Relaxed structures from a DFT study of interstitial H in amorphous InGaZnO4

They can include metastable forms and reference structures, such as a clean host or a free molecule. Learned potentials proposed many of the starting structures, and made any amorphous part.

A periodic cell (24 Ga, 1 H, 24 In, 96 O and 24 Zn atoms, charge +1), relaxed in r2SCAN:
169
Lattice="12.9229 0 0 0 12.9229 0 0 0 12.9229" pbc="T T T"
Ga 11.221 1.96 0.045
O 9.813 3.143 0.012
O 1.874 6.834 0.037
O 5.816 0.662 0.111
Ga 7.006 4.999 0.142
O 8.461 8.368 0.152
H 11.591 7.241 0.289
Ga 12.693 10.805 0.281
In 3.786 0.453 0.653
O 1.641 3.952 0.718
O 8.83 5.462 0.671
O 10.765 0.247 0.816
O 11.251 9.84 0.791
O 6.305 10.48 0.753
In 6.623 8.47 1.125
Ga 3.387 4.265 1.244
O 3.396 11.018 1.348
Ga 9.192 7.16 1.403
O 4.636 7.962 1.38
O 8.031 12.736 1.459
O 0.376 11.842 1.601
Ga 0.17 0.748 1.708
O 12.11 2.345 1.676
O 6.953 3.864 1.719
Zn 6.577 0.92 1.903
O 2.071 0.952 1.925
Ga 1.81 6.958 1.9
In 12.853 4.377 1.986
Ga 5.18 11.078 2.027
In 9.093 3.819 2.11
Ga 9.623 0.032 2.258
O 3.162 5.768 2.364
O 7.515 7.159 2.498
O 4.916 12.807 2.515
O 4.018 3.171 2.622
Zn 2.112 11.835 2.554
O 10.389 7.64 2.67
O 2.197 8.592 2.696
Zn 10.92 9.547 2.7
O 0.366 6.301 2.795
O 10.949 4.366 2.937
Ga 4.012 8.548 2.998
Ga 5.799 3.468 3.142
O 9.452 1.738 3.207
O 10.346 11.6 3.262
O 5.263 9.861 3.364
O 12.669 0.731 3.597
O 6.396 1.797 3.669
In 2.231 2.268 3.686
O 0.593 3.467 3.848
In 11.463 2.409 3.863
Zn 10.757 6.156 3.934
O 5.828 5.01 4.117
O 8.807 5.099 4.096
Zn 4.085 5.789 4.062
Ga 7.288 6.163 4.065
O 12.226 9.805 4.146
Zn 1.282 9.43 4.208
O 1.638 11.331 4.282
Zn 5.025 0.486 4.419
O 4.412 7.697 4.563
In 12.373 11.903 4.595
Zn 8.061 1.404 4.724
Zn 0.895 6.251 4.714
O 8.241 9.706 4.676
O 3.233 1.04 4.848
Zn 9.23 11.313 4.818
Zn 6.265 9.185 4.886
O 2.695 5.666 5.441
O 12.186 5.564 5.479
O 7.219 7.323 5.525
O 10.446 7.514 5.526
O 1.143 8.051 5.629
Zn 9.356 4.085 5.692
Ga 8.817 8.328 5.714
Zn 11.971 8.694 5.713
O 8.048 12.623 5.735
O 4.867 12.113 5.805
O 7.902 2.862 5.941
O 11.074 2.917 5.862
Zn 0.001 3.846 5.966
Zn 3.119 7.645 6.006
In 2.708 12.24 5.988
O 10.79 11.905 6.071
O 1.789 3.077 6.4
O 0.616 12.776 6.43
O 2.562 10.258 6.717
Zn 6.472 11.704 6.694
O 5.957 9.692 6.766
Ga 2.888 4.492 6.854
Zn 11.094 6.17 6.946
O 4.57 3.885 7.337
O 12.25 9.663 7.391
O 9.784 4.806 7.516
O 8.682 8.671 7.518
Zn 1.212 9.197 7.471
In 9.287 12.478 7.535
Ga 7.665 2.319 7.643
Zn 4.207 9.915 7.568
O 4.053 7.796 7.726
In 1.014 1.613 7.764
In 6.623 8.021 7.814
In 12.236 11.762 7.764
O 2.917 0.63 7.85
O 6.289 1.139 7.909
O 12.79 3.533 8.131
O 9.237 1.511 8.216
In 10.858 2.816 8.177
In 4.434 2.012 8.268
O 2.235 5.466 8.301
O 12.033 0.916 8.549
O 11.358 7.229 8.471
O 7.499 11.742 8.488
Zn 5.841 4.68 8.687
In 10.402 9.122 8.654
O 7.043 6.23 8.82
O 10.392 11.257 8.842
O 7.521 3.634 8.926
Ga 2.918 7.062 8.971
Ga 8.76 5.052 9.07
O 1.401 8.161 9.149
Zn 0.762 4.683 9.311
O 4.041 10.834 9.273
O 0.818 11.689 9.446
Ga 6.441 12.916 9.57
Ga 12.645 7.506 9.724
O 6.223 8.729 9.842
In 2.881 12.54 9.799
O 4.738 0.764 10.015
O 4.755 3.554 10.009
O 1.547 1.444 10.074
O 10.139 3.776 10.05
Zn 8.112 10.67 10.072
O 8.998 8.953 10.309
In 12.624 0.413 10.514
O 3.783 6.479 10.493
O 11.819 8.982 10.497
Ga 5.146 10.069 10.513
Zn 0.368 10.214 10.546
O 12.885 5.947 10.593
O 9.021 6.011 10.639
O 7.386 1.062 10.763
In 7.55 7.44 10.849
O 6.381 11.412 10.87
In 8.784 2.505 10.986
O 1.901 4.291 10.993
Ga 3.733 4.681 10.979
O 10.55 1.112 11.247
In 5.619 2.149 11.529
O 11.951 11.634 11.667
O 7.099 3.655 11.833
O 4.041 9.292 11.799
In 10.414 5.137 11.936
O 8.984 11.202 11.876
O 2.934 12.246 11.919
In 1.751 2.418 11.979
In 10.158 9.203 12.053
Ga 10.284 12.391 12.094
Ga 0.89 5.452 12.179
O 1.15 9.924 12.333
O 0.064 1.335 12.462
O 6.359 6.699 12.464
In 4.062 7.208 12.466
O 3.701 2.342 12.607
Ga 2.87 10.505 12.562
O 4.311 5.006 12.734
O 10.755 7.172 12.736
Zn 7.183 11.966 12.687
O 12.237 4.788 12.893

A periodic cell (24 Ga, 1 H, 24 In, 96 O and 24 Zn atoms, charge +1), relaxed in HSE06:
169
Lattice="12.9229 0 0 0 12.9229 0 0 0 12.9229" pbc="T T T"
Ga 11.23 1.96 0.044
O 9.83 3.152 0.023
O 1.876 6.833 0.049
O 5.798 0.664 0.098
Ga 7.043 5.003 0.143
O 8.487 8.39 0.217
H 11.591 7.24 0.265
Ga 12.705 10.794 0.261
In 3.782 0.444 0.629
O 1.646 3.962 0.724
O 8.853 5.467 0.695
O 10.793 0.246 0.823
O 11.264 9.836 0.77
O 6.319 10.473 0.787
In 6.635 8.461 1.116
Ga 3.383 4.302 1.245
O 3.392 11.021 1.331
Ga 9.187 7.166 1.442
O 4.654 7.967 1.363
O 8.056 12.778 1.413
O 0.395 11.842 1.563
Ga 0.154 0.731 1.716
O 12.128 2.34 1.666
O 6.981 3.882 1.728
O 2.064 0.947 1.91
Zn 6.569 0.9 1.887
Ga 1.807 6.956 1.907
In 12.857 4.366 1.985
Ga 5.161 11.06 2.029
In 9.106 3.822 2.125
Ga 9.632 0.038 2.249
O 3.179 5.792 2.368
O 7.511 7.159 2.512
Zn 2.106 11.832 2.546
O 4.91 12.795 2.496
O 4.025 3.198 2.609
O 10.411 7.638 2.675
O 2.207 8.584 2.7
Zn 10.924 9.563 2.686
O 0.383 6.274 2.802
O 10.959 4.347 2.937
Ga 4.021 8.516 2.991
Ga 5.812 3.467 3.129
O 9.458 1.739 3.2
O 10.305 11.582 3.242
O 5.232 9.855 3.374
O 12.603 0.694 3.575
O 6.388 1.792 3.648
In 2.255 2.269 3.629
O 0.604 3.427 3.83
In 11.469 2.402 3.857
Zn 10.771 6.152 3.942
O 5.842 4.997 4.115
O 8.824 5.101 4.103
Zn 4.092 5.767 4.078
Ga 7.296 6.152 4.074
O 12.227 9.828 4.147
Zn 1.282 9.44 4.2
O 1.635 11.346 4.282
Zn 4.996 0.487 4.4
O 4.414 7.675 4.555
In 12.384 11.905 4.63
Zn 8.051 1.403 4.715
Zn 0.894 6.255 4.73
O 8.235 9.696 4.698
O 3.206 1.052 4.832
Zn 9.22 11.31 4.807
Zn 6.265 9.181 4.884
O 2.695 5.647 5.452
O 12.191 5.56 5.493
O 7.23 7.309 5.532
O 10.451 7.524 5.538
O 1.152 8.062 5.624
Zn 9.36 4.066 5.701
Ga 8.817 8.319 5.723
Zn 11.965 8.72 5.713
O 8.046 12.618 5.728
O 11.081 2.903 5.849
O 4.851 12.138 5.809
O 7.899 2.856 5.935
Zn 12.909 3.83 5.975
Zn 3.124 7.621 6
In 2.701 12.257 5.988
O 10.79 11.906 6.073
O 1.763 3.082 6.445
O 0.607 12.778 6.444
O 2.552 10.296 6.733
Zn 6.459 11.71 6.688
O 5.944 9.685 6.766
Ga 2.872 4.486 6.874
Zn 11.082 6.173 6.954
O 4.547 3.875 7.358
O 12.247 9.68 7.394
O 9.794 4.792 7.527
O 8.687 8.669 7.524
Zn 1.209 9.209 7.463
In 9.276 12.471 7.52
Ga 7.665 2.316 7.636
Zn 4.189 9.911 7.579
O 4.012 7.807 7.731
In 1.009 1.608 7.784
In 6.641 8.041 7.814
In 12.224 11.767 7.775
O 2.915 0.645 7.855
O 6.287 1.146 7.911
O 9.242 1.504 8.169
In 10.852 2.798 8.191
O 12.768 3.512 8.165
In 4.439 2.007 8.27
O 2.225 5.472 8.311
O 11.358 7.246 8.47
O 7.496 11.753 8.487
O 12.036 0.906 8.569
Zn 5.838 4.684 8.681
In 10.395 9.121 8.665
O 7.035 6.252 8.826
O 10.37 11.245 8.818
O 7.508 3.648 8.889
Ga 2.894 7.07 8.98
Ga 8.777 5.013 9.084
O 1.385 8.172 9.149
Zn 0.753 4.684 9.316
O 4.048 10.845 9.283
O 0.816 11.698 9.443
Ga 6.447 0 9.572
Ga 12.635 7.517 9.729
O 6.221 8.733 9.831
In 2.886 12.545 9.792
O 4.742 0.767 10.005
O 4.756 3.566 10.026
O 1.556 1.44 10.076
O 10.109 3.748 10.054
Zn 8.13 10.678 10.073
O 8.985 8.935 10.323
In 12.641 0.417 10.519
O 3.761 6.489 10.501
O 11.805 8.993 10.494
Ga 5.157 10.075 10.509
Zn 0.368 10.214 10.533
O 9.014 5.983 10.648
O 12.899 5.964 10.594
O 7.378 1.091 10.746
In 7.533 7.406 10.793
O 6.396 11.412 10.869
In 8.789 2.494 11.043
O 1.897 4.296 11.005
Ga 3.726 4.691 10.982
O 10.535 1.108 11.268
In 5.614 2.151 11.523
O 11.971 11.653 11.664
O 4.058 9.296 11.799
O 7.106 3.641 11.856
O 9.01 11.196 11.873
O 2.947 12.24 11.904
In 1.755 2.428 11.974
In 10.407 5.146 11.963
In 10.141 9.189 12.062
Ga 10.305 12.385 12.107
Ga 0.887 5.463 12.18
O 1.162 9.924 12.313
O 0.059 1.373 12.425
O 6.394 6.695 12.45
In 4.057 7.215 12.464
Ga 2.877 10.504 12.547
O 3.693 2.326 12.591
O 4.299 5.025 12.73
O 10.76 7.174 12.712
Zn 7.189 11.944 12.694
O 12.239 4.808 12.9

A periodic cell (24 Ga, 24 In, 96 O and 24 Zn atoms), relaxed in r2SCAN:
168
Lattice="12.9229 0 0 0 12.9229 0 0 0 12.9229" pbc="T T T"
O 9.775 3.111 0.049
O 1.873 6.813 0.042
O 5.819 0.638 0.124
Ga 11.222 1.986 0.059
O 8.429 8.379 0.094
Ga 6.984 4.997 0.171
Ga 12.703 10.798 0.31
In 3.785 0.436 0.655
O 8.8 5.432 0.656
O 10.787 0.255 0.85
O 1.652 3.913 0.791
O 11.214 9.9 0.805
O 6.335 10.462 0.825
Ga 9.391 7.136 1.212
In 6.667 8.447 1.218
Ga 3.378 4.293 1.292
O 4.638 8.01 1.394
O 3.401 11.02 1.362
O 8.032 12.74 1.509
O 0.373 11.832 1.638
Ga 0.157 0.744 1.701
O 12.097 2.35 1.702
O 6.932 3.844 1.745
O 2.068 0.94 1.928
Zn 6.567 0.924 1.918
Ga 1.785 6.97 1.897
In 12.826 4.391 1.965
In 9.082 3.824 2.097
Ga 5.179 11.069 2.062
Ga 9.632 0.052 2.282
O 3.169 5.812 2.378
O 7.52 7.103 2.497
O 4.909 12.804 2.533
Zn 2.116 11.845 2.576
O 4.003 3.19 2.664
O 10.313 7.661 2.692
O 2.179 8.602 2.694
Zn 10.927 9.514 2.697
O 0.361 6.295 2.802
O 10.934 4.388 2.927
Ga 3.994 8.545 3.014
O 9.452 1.749 3.236
Ga 5.791 3.466 3.177
O 10.363 11.631 3.295
O 5.207 9.883 3.43
O 12.693 0.748 3.612
O 6.383 1.79 3.693
In 2.191 2.259 3.684
In 11.465 2.427 3.869
O 0.576 3.491 3.854
Zn 10.69 6.164 3.925
O 8.801 5.084 4.131
Zn 4.084 5.782 4.084
Ga 7.289 6.163 4.061
O 5.825 5.003 4.157
Zn 1.267 9.426 4.21
O 12.215 9.8 4.152
O 1.628 11.325 4.298
Zn 5.008 0.488 4.436
O 4.387 7.691 4.578
In 12.357 11.908 4.586
Zn 8.056 1.407 4.737
Zn 0.876 6.227 4.715
O 8.219 9.729 4.689
O 3.205 1.032 4.844
Zn 9.225 11.321 4.825
Zn 6.245 9.172 4.914
O 2.679 5.649 5.454
O 12.17 5.562 5.499
O 7.208 7.343 5.51
O 10.432 7.516 5.528
O 1.134 8.042 5.631
Zn 9.343 4.063 5.711
Ga 8.803 8.337 5.704
Zn 11.967 8.68 5.716
O 4.858 12.134 5.841
O 8.045 12.627 5.754
O 11.061 2.91 5.875
O 7.88 2.851 5.97
Zn 12.894 3.843 5.988
Zn 3.103 7.624 6.022
In 2.695 12.241 6.001
O 10.791 11.902 6.086
O 1.753 3.059 6.409
O 0.608 12.781 6.441
O 2.561 10.265 6.74
Zn 6.47 11.712 6.721
O 5.961 9.696 6.802
Ga 2.866 4.462 6.856
Zn 11.056 6.161 6.949
O 4.542 3.824 7.31
O 12.254 9.668 7.387
O 9.757 4.794 7.538
O 8.691 8.674 7.514
Zn 1.212 9.189 7.469
In 9.295 12.485 7.543
Zn 4.203 9.905 7.588
Ga 7.657 2.298 7.671
O 4.043 7.792 7.734
In 0.998 1.609 7.789
In 12.241 11.766 7.776
O 2.899 0.618 7.875
O 6.287 1.106 7.924
In 6.643 8.026 7.851
O 9.242 1.512 8.226
In 10.838 2.842 8.238
O 12.776 3.535 8.156
In 4.431 1.979 8.285
O 2.251 5.435 8.321
O 11.36 7.238 8.455
O 7.523 11.739 8.515
O 12.027 0.917 8.573
Zn 5.792 4.644 8.641
O 6.994 6.154 8.635
In 10.409 9.132 8.642
O 10.4 11.265 8.853
O 7.49 3.599 8.959
Ga 8.637 5.095 9.019
Ga 2.932 7.038 8.984
O 1.417 8.14 9.134
Zn 0.771 4.664 9.336
O 4.065 10.82 9.296
O 0.829 11.695 9.455
Ga 6.454 12.897 9.603
Ga 12.659 7.507 9.695
In 2.883 12.527 9.821
O 6.243 8.665 9.896
O 4.742 0.739 10.032
O 4.721 3.542 10.005
O 1.538 1.456 10.11
O 10.14 3.789 10.099
Zn 8.208 10.735 10.123
O 9.061 8.994 10.321
In 12.625 0.422 10.541
O 3.776 6.467 10.517
O 11.868 8.993 10.465
Ga 5.18 10.045 10.526
O 12.854 5.95 10.576
O 8.912 6.007 10.595
Zn 0.395 10.234 10.573
O 7.389 1.077 10.769
O 6.404 11.392 10.895
In 8.772 2.538 11.038
O 1.883 4.308 11.033
Ga 3.723 4.669 11.005
In 7.627 7.548 11.029
O 10.575 1.111 11.274
In 5.61 2.136 11.54
O 11.979 11.632 11.686
O 4.052 9.279 11.805
O 7.059 3.648 11.863
In 10.436 5.216 11.871
O 8.983 11.24 11.912
O 2.934 12.219 11.929
In 1.729 2.442 12.03
In 10.296 9.069 12.048
Ga 10.312 12.384 12.136
Ga 0.833 5.491 12.173
O 1.158 9.912 12.361
O 0.076 1.31 12.517
O 6.331 6.693 12.51
In 4.099 7.197 12.491
O 3.696 2.308 12.595
Ga 2.885 10.482 12.581
O 10.726 7.114 12.723
Zn 7.211 11.935 12.734
O 12.25 4.63 12.815
O 4.302 4.987 12.76

A periodic cell (24 Ga, 1 H, 24 In, 96 O and 24 Zn atoms, charge +1), relaxed in r2SCAN:
169
Lattice="12.9229 0 0 0 12.9229 0 0 0 12.9229" pbc="T T T"
O 5.782 0.609 0.02
O 4.559 5.051 0.033
Ga 6.59 5.159 0.001
H 11.681 5.948 0.078
O 1.979 6.942 0.114
Ga 11.175 2.075 0.171
O 12.306 5.175 0.229
O 8.494 8.277 0.156
O 9.65 3.08 0.282
Ga 12.771 10.773 0.383
In 3.823 0.545 0.763
O 1.647 4.08 0.801
O 11.441 9.621 0.85
Ga 9.397 6.811 0.932
O 6.516 10.458 0.949
O 10.914 0.315 1.012
O 8.093 5.49 1.142
In 6.748 8.414 1.305
O 3.492 11.247 1.349
O 8.146 12.904 1.338
Ga 3.444 4.188 1.372
O 4.656 8.201 1.419
Zn 6.732 1.223 1.61
Ga 0.12 0.777 1.736
O 12.154 2.46 1.746
O 0.355 11.846 1.707
O 2.061 0.941 2.029
Ga 1.886 6.986 1.987
Ga 5.286 11.142 2.053
In 8.896 3.753 2.235
In 12.832 4.468 2.169
O 6.896 2.991 2.304
Ga 9.614 0.161 2.363
O 3.222 5.779 2.4
O 5.224 0.015 2.5
O 10.252 7.308 2.468
Zn 11.164 8.97 2.642
Zn 2.096 11.829 2.597
O 2.214 8.668 2.712
O 3.892 3.125 2.865
O 0.423 6.393 2.914
O 10.848 4.353 3.03
Ga 4.031 8.68 3.068
O 6.911 7.653 3.19
O 9.381 1.757 3.406
O 10.353 11.801 3.404
Ga 5.629 3.207 3.649
O 5.048 10.152 3.568
O 12.712 0.8 3.671
In 2.097 2.2 3.834
In 11.413 2.431 3.949
O 0.541 3.524 3.975
Zn 10.52 6.083 4.004
Zn 4.058 5.819 4.123
O 12.145 9.697 4.11
O 5.751 4.952 4.199
O 8.687 5.118 4.177
Ga 7.15 6.156 4.244
Zn 1.223 9.387 4.212
Zn 4.896 0.088 4.341
O 1.524 11.299 4.303
In 12.25 11.898 4.549
O 4.357 7.74 4.598
Zn 6.329 9.025 4.712
O 5.862 1.776 4.783
Zn 0.872 6.23 4.83
Zn 9.227 11.239 4.821
Zn 7.86 1.397 4.888
O 8.263 9.644 4.865
O 3.169 0.928 4.966
O 2.679 5.672 5.538
O 10.408 7.476 5.562
Zn 9.363 4.094 5.75
O 12.188 5.597 5.671
O 1.093 8.062 5.677
Zn 11.932 8.675 5.744
O 8.029 12.545 5.744
O 7.226 7.184 5.802
Ga 8.765 8.25 5.905
O 11.067 2.948 5.978
Zn 3.095 7.688 6.041
O 7.958 2.888 6.079
Zn 12.884 3.86 6.083
In 2.485 12.132 6.067
O 4.808 12.258 6.126
O 10.79 11.736 6.164
O 1.722 3.009 6.396
O 0.482 12.731 6.465
O 5.94 9.666 6.665
O 2.56 10.163 6.719
Zn 6.549 11.555 6.695
In 4.596 1.46 6.784
Ga 2.887 4.383 6.854
O 4.494 3.544 7.112
Zn 11.036 6.196 7.074
Zn 1.198 9.135 7.485
O 12.198 9.512 7.515
In 9.288 12.461 7.523
O 9.655 4.891 7.577
Zn 4.252 10.024 7.555
O 4.072 7.823 7.74
O 8.685 8.446 7.725
O 2.874 0.569 7.793
Ga 7.712 2.284 7.764
In 6.401 7.926 7.755
O 6.338 1.103 7.894
In 1.023 1.61 7.864
In 12.204 11.723 7.863
O 9.3 1.472 8.237
In 10.873 2.809 8.286
O 12.815 3.58 8.252
O 2.439 5.337 8.401
O 6.529 5.975 8.403
O 7.547 11.742 8.524
O 12.045 0.923 8.641
Zn 5.574 4.244 8.578
Ga 8.198 5.245 8.682
In 10.403 9.067 8.739
O 11.287 6.992 8.852
O 10.342 11.218 8.926
O 7.481 3.575 9.042
Ga 3.051 6.988 8.997
O 1.5 8.057 9.101
O 4.114 10.913 9.258
Zn 0.956 4.597 9.427
O 0.807 11.749 9.484
Ga 6.5 0.054 9.576
Ga 12.818 7.552 9.796
O 6.182 8.679 9.794
In 3.007 12.705 9.792
O 4.841 0.688 10.099
O 1.548 1.523 10.118
Zn 8.394 10.88 10.137
O 4.729 3.631 10.193
O 10.374 3.696 10.206
O 8.656 6.048 10.286
O 9.097 9.036 10.422
Ga 5.266 10.152 10.457
In 12.638 0.475 10.626
In 10.689 5.686 10.641
O 11.938 8.989 10.551
O 7.486 1.175 10.735
O 0.015 5.938 10.687
O 3.742 6.57 10.653
Zn 0.385 10.343 10.652
O 6.566 11.386 10.914
In 7.586 7.685 10.959
O 2.001 4.364 11.149
In 8.784 2.709 11.204
Ga 3.851 4.794 11.176
O 10.574 1.16 11.422
In 5.6 2.12 11.44
O 4.117 9.526 11.803
O 12 11.659 11.815
O 2.843 12.468 11.947
In 1.822 2.428 12.043
O 9.142 11.183 12.031
O 7 3.634 12.067
In 10.276 9.167 12.137
Ga 10.348 12.461 12.306
Ga 1.037 5.494 12.357
O 6.248 6.95 12.413
O 10.581 6.864 12.391
O 1.257 9.999 12.387
In 4.052 7.502 12.51
Ga 2.933 10.727 12.544
O 0.089 1.432 12.552
Zn 7.24 11.928 12.734
O 3.721 2.492 12.835

A periodic cell (24 Ga, 1 H, 24 In, 96 O and 24 Zn atoms, charge +1), relaxed in HSE06:
169
Lattice="12.9229 0 0 0 12.9229 0 0 0 12.9229" pbc="T T T"
O 5.777 0.63 0.019
O 4.571 5.036 0.03
H 11.682 5.948 0.085
O 1.993 6.937 0.122
O 8.482 8.275 0.141
Ga 11.19 2.068 0.173
O 9.666 3.07 0.298
O 12.318 5.198 0.256
Ga 12.773 10.777 0.364
In 3.821 0.538 0.742
O 1.65 4.093 0.808
O 11.433 9.638 0.823
Ga 9.388 6.813 0.913
O 10.925 0.311 1.011
O 6.512 10.456 0.964
O 8.106 5.478 1.128
In 6.75 8.421 1.301
O 3.488 11.249 1.342
O 8.161 12.902 1.339
Ga 3.446 4.198 1.364
O 4.668 8.194 1.406
Zn 6.734 1.206 1.611
O 12.167 2.457 1.745
O 0.366 11.851 1.677
Ga 0.105 0.769 1.764
O 2.054 0.94 2.031
Ga 1.895 6.972 1.993
Ga 5.271 11.135 2.056
In 8.909 3.743 2.23
In 12.838 4.456 2.182
O 6.926 2.973 2.316
Ga 9.63 0.15 2.363
O 3.243 5.781 2.395
O 10.244 7.342 2.435
O 5.205 0.005 2.493
Zn 11.132 9.027 2.627
Zn 2.087 11.834 2.593
O 2.229 8.648 2.721
O 3.909 3.137 2.853
O 0.452 6.359 2.928
O 10.852 4.35 3.039
Ga 4.047 8.652 3.062
O 6.92 7.645 3.168
O 9.403 1.742 3.402
O 10.338 11.762 3.389
Ga 5.649 3.208 3.641
O 5.052 10.128 3.555
O 12.643 0.767 3.663
In 2.135 2.211 3.797
Zn 10.462 6.11 3.95
In 11.418 2.432 3.96
O 0.554 3.48 3.969
Zn 4.062 5.801 4.127
O 12.145 9.695 4.11
O 5.762 4.947 4.191
O 8.681 5.121 4.171
Ga 7.146 6.16 4.237
Zn 1.229 9.397 4.203
Zn 4.879 0.119 4.338
O 1.512 11.311 4.304
O 4.367 7.721 4.591
In 12.23 11.882 4.559
Zn 6.343 9.024 4.714
O 5.863 1.781 4.772
Zn 0.885 6.231 4.849
Zn 9.216 11.239 4.824
Zn 7.863 1.387 4.886
O 8.279 9.626 4.863
O 3.15 0.945 4.972
O 10.413 7.45 5.546
O 2.697 5.652 5.551
O 1.121 8.076 5.672
Zn 11.943 8.65 5.733
Zn 9.36 4.087 5.755
O 12.263 5.605 5.767
O 7.225 7.195 5.787
O 8.03 12.538 5.752
Ga 8.776 8.235 5.899
O 11.069 2.95 5.976
Zn 3.115 7.654 6.041
O 7.961 2.875 6.067
Zn 12.879 3.843 6.121
In 2.466 12.15 6.07
O 4.796 12.277 6.122
O 10.788 11.752 6.165
O 1.706 3.01 6.453
O 0.473 12.734 6.48
O 5.935 9.672 6.68
O 2.54 10.206 6.749
Zn 6.532 11.574 6.711
In 4.588 1.454 6.798
Ga 2.88 4.372 6.876
O 4.481 3.527 7.122
Zn 11.03 6.185 7.087
Zn 1.191 9.134 7.48
O 12.184 9.507 7.504
In 9.286 12.463 7.522
O 9.638 4.898 7.574
Zn 4.231 10.021 7.566
O 8.701 8.442 7.712
O 2.871 0.57 7.8
Ga 7.707 2.284 7.751
O 4.054 7.834 7.753
In 6.409 7.942 7.755
O 6.336 1.102 7.887
In 1.018 1.596 7.885
In 12.198 11.721 7.863
O 9.301 1.475 8.207
In 10.868 2.795 8.31
O 12.796 3.551 8.301
O 2.439 5.341 8.414
O 6.523 5.998 8.384
O 7.553 11.762 8.532
Zn 5.566 4.252 8.575
O 12.043 0.917 8.657
Ga 8.182 5.251 8.671
In 10.401 9.07 8.736
O 11.274 6.995 8.872
O 10.339 11.21 8.9
O 7.453 3.589 8.995
Ga 3.036 6.995 9.007
O 1.478 8.049 9.102
O 4.125 10.924 9.271
Zn 0.946 4.609 9.43
O 0.79 11.749 9.475
Ga 6.511 0.071 9.581
Ga 12.804 7.551 9.81
O 6.197 8.694 9.794
In 3.03 12.716 9.791
O 4.855 0.701 10.1
O 1.563 1.505 10.124
Zn 8.397 10.883 10.138
O 4.741 3.65 10.211
O 10.333 3.707 10.206
O 8.641 6.059 10.27
O 9.098 9.036 10.419
Ga 5.276 10.162 10.461
In 12.651 0.475 10.623
In 10.665 5.691 10.626
O 11.931 8.993 10.554
Zn 0.381 10.344 10.644
O 7.488 1.205 10.724
O 0.001 5.938 10.698
O 3.729 6.575 10.662
O 6.575 11.393 10.92
In 7.585 7.688 10.951
In 8.795 2.701 11.244
O 1.996 4.37 11.161
Ga 3.843 4.8 11.184
O 10.566 1.163 11.433
In 5.606 2.131 11.437
O 4.126 9.525 11.802
O 12.013 11.679 11.807
O 2.867 12.456 11.937
In 1.816 2.438 12.034
O 9.162 11.182 12.027
O 7.011 3.631 12.069
In 10.269 9.161 12.128
Ga 10.361 12.463 12.304
Ga 1.035 5.501 12.366
O 6.252 6.943 12.4
O 10.567 6.852 12.377
O 1.261 10.007 12.375
O 0.079 1.467 12.517
In 4.058 7.509 12.504
Ga 2.937 10.721 12.538
Zn 7.252 11.914 12.747
O 3.698 2.477 12.829
Ga 6.6 5.16 12.913
